Calculated properties

Task: estimate the HSE06-D3(BJ)//r2SCAN+rVV10 with a CCSD(T) cluster correction result for the reaction O-SiHMe(OEt)* + H2O → O-SiHMe(OH)* + EtOH (co-reactant's ligand exchange; following O-H* + SiHMe(OEt)2 → O-SiHMe(OEt)* + EtOH; the grafted Si is bonded to one O of the surface) on (101)-oriented alpha-cristobalite SiO2 with a silanol number of 4.9 OH/nm2 (all single silanols) (1.63 nm² cell) (remark: not checked against measurements).
Answer: pre-reaction adsorption energy (negative = energetically favorable) -0.76 eV, net energy change from isolated reactants to isolated products 0.10 eV, ΔE (separated reactants → adsorbed products, before desorption) -0.73 eV and volatile by-product desorption energy 0.83 eV

Task: estimate the rev-vdW-DF2//r2SCAN+rVV10 result for the etch step (*Ge)GeH2(OH) + H2O(g) → *GeH + GeH2(OH)2(g) (H2O breaking the last Ge-Ge back bond) on H-Ge(111) surface with each top Ge atom singly terminated (1.25 nm² cell) (remark: not checked against measurements).
Answer: energy of adsorption before reaction (negative = favourable) -0.31 eV, net energy change from isolated reactants to isolated products 0.32 eV, energy of the adsorbed products relative to the separated reactants 0.15 eV and desorption energy E_des of the volatile product 0.17 eV

Q: What does r2SCAN+rVV10 give for the etch step (*Si)(*SiF)2SiF + Cl2(g) → (*Si)(*SiF)SiClF + *SiClF (Cl2 breaking the Si-Si chain bond) on F-Si(110) surface with each top Si atom singly terminated (1.25 nm² cell) (remark: not checked against measurements)?
A: The energy of adsorption before reaction (negative = favourable) is -0.28 eV and the ΔE_rxn from isolated reactants to product is -1.80 eV.